Computed values

Crystal & Case & Method & Remark & Result \\
\hline
gaseous Nb(SH)3 & name: tris(sulfanyl)niobium & G0W0@ωB97X-D3(BJ)//ωB97X-D3(BJ) & not checked against measurements & vertical ionization energy from occupied level 7 (counted from the HOMO, degenerate levels as one) 11.1 eV; vertical ionization energy from occupied level 8 (counted from the HOMO, degenerate levels as one) 11.5 eV; vertical ionization energy from occupied level 9 (counted from the HOMO, degenerate levels as one) 11.7 eV; vertical ionization energy from occupied level 10 (counted from the HOMO, degenerate levels as one) 14.1 eV; vertical ionization energy from occupied level 11 (counted from the HOMO, degenerate levels as one) 14.3 eV; vertical ionization energy from occupied level 12 (counted from the HOMO, degenerate levels as one) 21.9 eV \\
gaseous WF5(SMe) & name: pentafluoro(methanethiolato)tungsten & G0W0@ωB97X-D3(BJ)//ωB97X-D3(BJ) & not checked against measurements & vertical ionization energy from occupied level 7 (counted from the HOMO, degenerate levels as one) 15.4 eV; vertical ionization energy from occupied level 8 (counted from the HOMO, degenerate levels as one) 15.5 eV; vertical ionization energy from occupied level 9 (counted from the HOMO, degenerate levels as one) 15.8 eV; vertical ionization energy from occupied level 10 (counted from the HOMO, degenerate levels as one) 16.3 eV; vertical ionization energy from occupied level 11 (counted from the HOMO, degenerate levels as one) 16.3 eV; vertical ionization energy from occupied level 12 (counted from the HOMO, degenerate levels as one) 16.5 eV \\
gaseous CoCp(C2H4) & name: (cyclopentadienyl)(ethylene)cobalt & G0W0@ωB97X-D3(BJ)//ωB97X-D3(BJ) & not checked against measurements & vertical ionization energy from occupied level 7 (counted from the HOMO, degenerate levels as one) 9.4 eV; vertical ionization energy from occupied level 8 (counted from the HOMO, degenerate levels as one) 9.6 eV; vertical ionization energy from occupied level 9 (counted from the HOMO, degenerate levels as one) 9.8 eV; vertical ionization energy from occupied level 10 (counted from the HOMO, degenerate levels as one) 10.5 eV; vertical ionization energy from occupied level 11 (counted from the HOMO, degenerate levels as one) 10.9 eV; vertical ionization energy from occupied level 12 (counted from the HOMO, degenerate levels as one) 11.1 eV \\
gaseous Co(CO)(NO)(SMe2) & name: carbonyl(dimethyl sulfide)(nitrosyl)cobalt & G0W0@ωB97X-D3(BJ)//ωB97X-D3(BJ) & not checked against measurements; spin-contaminated & vertical ionization energy from occupied level 7 (counted from the HOMO, degenerate levels as one) 8.4 eV; vertical ionization energy from occupied level 8 (counted from the HOMO, degenerate levels as one) 8.8 eV; vertical ionization energy from occupied level 9 (counted from the HOMO, degenerate levels as one) 9.6 eV; vertical ionization energy from occupied level 10 (counted from the HOMO, degenerate levels as one) 10.4 eV; vertical ionization energy from occupied level 11 (counted from the HOMO, degenerate levels as one) 10.6 eV; vertical ionization energy from occupied level 12 (counted from the HOMO, degenerate levels as one) 12.8 eV \\
gaseous PF2Cl & name: chlorodifluorophosphine & G0W0@ωB97X-D3(BJ)//ωB97X-D3(BJ) & - & vertical ionization energy from occupied level 7 (counted from the HOMO, degenerate levels as one) 19.1 eV \\
gaseous Si(allyl)F3 & name: (allyl)trifluorosilane & G0W0@ωB97X-D3(BJ)//ωB97X-D3(BJ) & - & vertical ionization energy from occupied level 7 (counted from the HOMO, degenerate levels as one) 16.0 eV; vertical ionization energy from occupied level 8 (counted from the HOMO, degenerate levels as one) 16.0 eV; vertical ionization energy from occupied level 9 (counted from the HOMO, degenerate levels as one) 16.7 eV; vertical ionization energy from occupied level 10 (counted from the HOMO, degenerate levels as one) 16.8 eV; vertical ionization energy from occupied level 11 (counted from the HOMO, degenerate levels as one) 17.4 eV; vertical ionization energy from occupied level 12 (counted from the HOMO, degenerate levels as one) 18.2 eV \\
gaseous TaCl5(NMe3) & name: pentachloro(trimethylamine)tantalum & G0W0@ωB97X-D3(BJ)//ωB97X-D3(BJ) & not checked against measurements & vertical ionization energy from occupied level 7 (counted from the HOMO, degenerate levels as one) 12.5 eV; vertical ionization energy from occupied level 8 (counted from the HOMO, degenerate levels as one) 13.0 eV; vertical ionization energy from occupied level 9 (counted from the HOMO, degenerate levels as one) 13.4 eV; vertical ionization energy from occupied level 10 (counted from the HOMO, degenerate levels as one) 13.8 eV; vertical ionization energy from occupied level 11 (counted from the HOMO, degenerate levels as one) 13.9 eV; vertical ionization energy from occupied level 12 (counted from the HOMO, degenerate levels as one) 14.2 eV \\
gaseous Ta(OEt)5 & name: pentaethoxotantalum & G0W0@ωB97X-D3(BJ)//ωB97X-D3(BJ) & not checked against measurements & vertical ionization energy from occupied level 7 (counted from the HOMO, degenerate levels as one) 13.3 eV; vertical ionization energy from occupied level 8 (counted from the HOMO, degenerate levels as one) 13.6 eV; vertical ionization energy from occupied level 9 (counted from the HOMO, degenerate levels as one) 13.6 eV; vertical ionization energy from occupied level 10 (counted from the HOMO, degenerate levels as one) 14.0 eV; vertical ionization energy from occupied level 11 (counted from the HOMO, degenerate levels as one) 14.3 eV; vertical ionization energy from occupied level 12 (counted from the HOMO, degenerate levels as one) 15.1 eV \\